Calculations on a Ge atom (bonded to 1 Si at 2.41 Å and 2 Ge at 2.45 to 2.52 Å; 2.1 Å from the defect's centre; 6.2 Å into the Si0.5Ge0.5 from the interface) at a Si vacancy (charge -1; spin moment 1 μB; 4.9 Å into the Si0.5Ge0.5 from the interface) in a stack of coherently strained Si₀.₅Ge₀.₅ on (001) silicon with r²SCAN ΔSCF on HSE06 geometries (remark: atoms' shifts narrowly missed their lab check; one small model of the interface; the mean of any spin-split line) yield a Ge 2p XPS peak shift towards higher binding energy from the mean peak position inside defect-free Si₀.₅Ge₀.₅ of -0.76 eV.
Calculations on substitutional In adjacent to substitutional As in germanium-I (at the measured lattice, charge 0, atom: Ge with 3 Ge at 2.42 to 2.43 Å and 1 In at 2.55 Å, 2.6 Å from the defect) with PBEsol ΔSCF on r²SCAN geometries (remark: such values missed their lab check; one k-point can split like atoms by about 0.3 eV) yield a ΔBE(Ge 2p) vs. defect-free bulk of -0.33 eV.